When Ba$_{3}$Pt$_{2}$Ga$_{2}$ [Immm, no. 71] is calculated with r²SCAN, the unscreened plasma frequency is 2.83 eV, the root mean square (RMS) electron velocity on the Fermi surface is 4.03 ×10⁵ m/s, the ρ$_{0λ}$ product is 29.3 ×10⁻¹⁶ Ω m², the lowest free-carrier plasma energy is 1.82 eV, the largest principal plasma frequency is 4.02 eV and the product of bulk resistivity and mean free path (ρ$_{0λ}$) along the optimal axis is 16.6 ×10⁻¹⁶ Ω m².
When CeCoO$_{3}$ [Cmcm, no. 63] is calculated with r2SCAN+U shifted to the HSE06 gap, the long-wavelength refractive index is 2.53, the clamped-ion dielectric permittivity ε(∞) is 6.40, the index of refraction n for 589 nm light is 2.89, the long-wavelength Δn is 0.146, the optical birefringence at 589 nm is 0.191 and the E$_{onset}$ (direct absorption, α = 1/μm) is 2.23 eV.
When ScCuGa$_{2}$ [Pnma, no. 62] is calculated with r²SCAN, the Fermi-level DOS projected onto Sc 3d orbitals (per eV per Sc atom) is 0.80, the Fermi-level DOS projected onto Cu 3d orbitals (per eV per Cu atom) is 0.091, the Fermi-level DOS projected onto Ga 4s orbitals (per eV per Ga atom) is 0.030 and the Fermi-level DOS projected onto Ga 4p orbitals (per eV per Ga atom) is 0.19.
When Cu$_{2}$NiPS$_{4}$ [I-4, no. 82] is calculated with r²SCAN, the m*$_{DOS}$ (electrons) is 6.2 m_0, the effective conduction band density of states (300 K) is 3.9e+20 per cm³, the energy of the next same-spin conduction band above the lowest conduction band is 0.64 eV, the effective mass of holes is 0.75 m_0, the hole DOS effective mass is 0.73 m_0 and the effective DOS N$_{v}$ (T = 300 K) is 1.6e+19 per cm³.
When Ag$_{3}$Au [I4/mmm, no. 139] is calculated with r²SCAN, the optical reflectivity R at 450 nm is 78 %, the optical reflectivity R at 550 nm is 93 %, the optical reflectivity R at 633 nm is 95 % and the optical reflectivity R at 650 nm is 95 %.
When In$_{2}$Ti$_{5}$N$_{3}$ [R-3m, no. 166] is calculated with r²SCAN, the elastic tensor component C$_{11}$ is 308 GPa, the elastic tensor component C$_{12}$ is 70.7 GPa, the elastic tensor component C$_{13}$ is 112 GPa, the elastic tensor component C$_{33}$ is 288 GPa, the elastic tensor component C$_{44}$ is 110 GPa and the elastic tensor component C$_{14}$ is -2.5 GPa.
We ran r2SCAN+rVV10 on La$_{6}$Ru$_{2}$PdBr$_{3}$ [C2/m, no. 12] and found that its ⟨ε$_{2}$^inter⟩ (800–2500 nm) is 14.
When C2H6N8O4 [P-1] is calculated with r²SCAN, the E$_{g}$ (r2SCAN, no SOC) is 2.88 eV.
We ran r²SCAN on CaRu$_{2}$GeC [Cmcm, no. 63] and found that its electric field gradient (EFG) V$_{zz}$ at calcium nuclei is -0.47 ×10²¹ V/m², its asymmetry parameter η of the Ca EFG tensor is 0.06, its Ca quadrupolar coupling constant C$_{Q}$ (absolute value) is 0.461 MHz, its highest Ca NQR frequency is 0.099 MHz, its electric field gradient (EFG) V$_{zz}$ at ruthenium nuclei is -8.46 ×10²¹ V/m² and its asymmetry parameter η of the Ru EFG tensor is 0.80.
We ran r²SCAN on Ti$_{4}$InAlN$_{2}$ [P-6m2, no. 187] and found that its per-atom electron population of the occupied Al(3p) states is 2.4, its occupied Al 3p band centre relative to E$_{F}$ is -2.93 eV, its per-atom electron population of the occupied N(2p) states is 4.1 and its occupied N 2p band centre relative to E$_{F}$ is -5.62 eV.
We ran r²SCAN on Ag$_{2}$CdTiS$_{4}$ [I-42m, no. 121] and found that its E(VB) − E(VB−1) is 0.44 eV.
When tungsten oxytetrachloride (WOCl$_{4}$) [I4, no. 79] is calculated with r2SCAN + SOC, the valence-band spin splitting Δ$_{v}$ is 14 meV, the CB spin splitting is 9 meV and the conduction-band spin-splitting constant α is 0.15 eV Å.
We ran r²SCAN on Sr$_{3}$RhZn$_{2}$ [Pnma, no. 62] and found that its volume per atom is 30.1 Å3/atom.
We ran r²SCAN on Y$_{3}$Mg$_{3}$RhPdCu [P-6, no. 174] and found that its electric field gradient (EFG) V$_{zz}$ at rhodium nuclei is 8.90 ×10²¹ V/m², its asymmetry parameter η of the Rh EFG tensor is 0.00, its electric field gradient (EFG) V$_{zz}$ at palladium nuclei is 6.36 ×10²¹ V/m², its asymmetry parameter η of the Pd EFG tensor is 0.00, its Pd quadrupolar coupling constant C$_{Q}$ (absolute value) is 101 MHz and its highest Pd NQR frequency is 30.4 MHz.
We ran r²SCAN on LaTiNbGe$_{2}$ [I-4m2, no. 119] (remark: metallic, and in good metals electrons carry most of the heat) and found that its K/G is 1.92, its longitudinal sound velocity is 5.11 km/s, its shear sound velocity is 2.83 km/s, its average acoustic velocity is 3.15 km/s, its θ$_{Debye}$ is 342 K and its κ$_{L}$,min is 0.79 W/(m·K).
When C$_{2}$H$_{8}$CdN$_{4}$O$_{8}$Re$_{2}$S$_{2}$ [P-1, no. 2] is calculated with r2SCAN+rVV10, the per-atom electron population of the occupied S(3p) states is 4.5 and the normalized first moment of the occupied S 3p projected density of states about the VBM is -1.70 eV.